First-principles data

Within r²SCAN, a Ga atom (with a share of the trapped electrons; neighbours O at 1.84, 1.86 and 2.02 Å; nearest metal In at 2.64 Å; 1.48 Å from the defect) at an O vacancy (charge 0; the missing O was bonded to 1 In, 1 Ga and 2 Zn; nearest metals Ga at 1.5 Å, In at 1.9 Å, Zn at 2.4 Å, Zn at 2.5 Å and Zn at 3.6 Å) in InGaZnO₄ in a low-density amorphous state at 5.24 g/cm³ (remark: such values missed their lab check; a learned potential made the glass) is found to have a C_Q(⁷¹Ga) of 24.0 MHz and a η (EFG) of 0.46.

Within r²SCAN, a Zn atom (neighbours O at 1.94, 1.95, 1.97 and 2.23 Å; nearest metal Zn at 3.03 Å; 2.9 Å from the defect) at interstitial H (charge +1; as a hydroxyl; nearest metals Zn at 2.6 Å, Zn at 2.6 Å, In at 2.6 Å, Zn at 2.8 Å and Zn at 2.8 Å) in amorphous In-Ga-Zn-O (In:Ga:Zn = 5:1:6) (remark: not checked against measurements; a learned potential made the glass; includes a lasting rearrangement of the glass; without the cell's charged background, about 0.2 eV higher per unit of positive charge; with the core hole its sign may differ) is found to have an initial-state Zn 1s binding energy relative to the average for zinc in the defect-free film of 0.11 eV and an initial-state contribution to the Zn 1s binding energy shift, referenced to the same atom with no defect present of 0.14 eV.

gaseous SiF3(dmp) (name: (3-dimethylaminopropyl)trifluorosilane) was studied in ωB97M-V without VV10//ωB97X-D3(BJ), where its magnitude of the dipole moment equals 5.59 D.

The reaction [C4H10O3P]H* + Hf(NMe2)4 → [C4H10O3P]Hf(NMe2)3* + HNMe2 (Hf(NMe2)4 = tetrakis(dimethylamido)hafnium) at a full inhibitor layer of butylphosphonic acid (bound by BuPO3H2 + OH* → PC4H10O3* + H2O; 4.5 per nm²) on hydroxylated m-ZrO₂(1̄11), bridging OH coverage 4.5 nm⁻² (1.33 nm² surface unit cell, gas-phase pressure of 10 Pa) was studied in transition-state theory on optB88-vdW//r2SCAN+rVV10 (remark: not checked against measurements; a product has no bond to the surface, and might desorb; an unconfirmed saddle; other bonds change too; the reference layer relaxed to a lower form; the separated products may be too high; with estimated vibrations), where its log10 of the net rate per site in s⁻¹ at 150 °C, for this reaction in the absence of competing ones equals 0.1, its log10 of the net rate per site in s⁻¹ at 250 °C, for this reaction in the absence of competing ones equals -0.9 and its log10 of the net rate per site in s⁻¹ at 350 °C, for this reaction in the absence of competing ones equals -1.6.